| crystal | system | functional | remark | result |
|---|---|---|---|---|
| polar orthorhombic (Pca21) Hf0.5Zr0.5O2 with Mg on 3.12% of the cation sites and compensating vacancies on 1.56% of the O sites | (111) film at -3% biaxial strain, one quasi-random Zr16Hf15MgO63 cell | r²SCAN+rVV10 | not checked against measurements | one third of the trace of the static dielectric tensor at fixed strain 22.2; out-of-plane static dielectric constant at fixed strain 24.0; mean electronic dielectric constant 4.84; ε_a at fixed strain (static, long axis) 18.6; κ along b (static, fixed strain) 22.3; static dielectric constant along the polar c axis at fixed strain 25.6 |
| clean (0001) surface of ruthenium | reaction [C6H13S]* + Hf(NMe2)4 → NMe2* + [C6H13S]Hf(NMe2)3 (Hf(NMe2)4 = tetrakis(dimethylamido)hafnium) at a full inhibitor layer of hexanethiol (bound by HexSH → C6H13S* + ½ H2; 5.7 per nm²), 1.57 nm² surface unit cell, gas-phase pressure of 10 Pa | transition-state theory on optB88-vdW//r²SCAN+rVV10 | not checked against measurements; from a constrained structure, not a true saddle; with estimated vibrations | base-10 logarithm of the unimolecular rate constant from the adsorbed state in s⁻¹ at 250 °C -64.7 |
| pristine tungsten (110) substrate | F atom (bonded to W of the surface; one of 2 alike) of reacted SF6 (split into FS (on W) and 5 × F (on W)), coverage 0.88 × 10¹⁴ cm⁻² | PBEsol ΔSCF on r²SCAN+rVV10 geometries | not checked against measurements; other products may be lower | F 1s binding energy plus the adsorbate-free surface's work function minus the 1s binding energy of F bonded to S in gaseous SF6 -6.23 eV |
| second intermediate in the aqueous cleavage of the Si-O bond of Si(OSiH3)F2-OSiH3 (a cluster model of SiO2) by HF2⁻ with NH4⁺ | 3 further explicit waters, etchant at 1 mol/L, its parts already together, associative path; at this point: adduct | ωB97M-V/SMD//B3LYP-D4 | - | Si-O Wiberg bond order (bond to the leaving group) 0.38; IAO partial charge of the central Si 1.96 e; leaving O atom charge (IAO) -0.85 e |
| dissociation of adsorbed N(CH3)2 into adsorbed CH3NCH2 and H on Mo(321) | - | optB88-vdW//rev-vdW-DF2 | not checked against measurements | reaction energy for separately adsorbed reactants and products -0.24 eV |
| amorphous TiO2 with 4.1 OH per nm² | tricarbonyl(trimethylenemethane)ruthenium adsorbed on a full inhibitor layer of aniline (bound by aniline + OH* → C6H6N* + H2O; 2.7 per nm²), 1.46 nm² cell, gas at 10 Pa | transition-state theory on optB88-vdW//r²SCAN+rVV10 | not checked against measurements; one patch of a glass that a learned potential made; with estimated vibrations | lg θ_eq for molecular adsorption at 250 °C, with no reactions considered -4.0 |
| elementary step CCHCH2CCCHCHC* + * → CCH2CHC* + CCHCHC* on Rh(211) | - | harmonic transition-state theory on optB88-vdW//rev-vdW-DF2 | the same calculation in rev-vdW-DF2 missed its lab check on barriers | base-10 logarithm of the forward reaction rate constant in s⁻¹ at 200 °C -4.6; base-10 logarithm of the forward reaction rate constant in s⁻¹ at 300 °C -1.5; base-10 logarithm of the forward reaction rate constant in s⁻¹ at 400 °C 0.7; log10 of the site-normalized backward rate constant in s⁻¹ at unit coverages, 300 °C -1.8 |
| zinc blende Si0.5Ge0.5 | interstitial carbon (C_i), ordered alloy, total magnetic moment 0 μB for q = 0 and 1 μB for q = -1 | HSE06 | such energies were too low in their lab check | vertical optical emission energy, conduction band to defect, charge 0 before capture 0.17 eV; vertical photoionization energy for electron emission from charge state -1 0.39 eV; vertical optical emission energy, defect to valence band, charge -1 before capture 0.70 eV; vertical photoionisation energy for hole release from charge state 0 0.92 eV |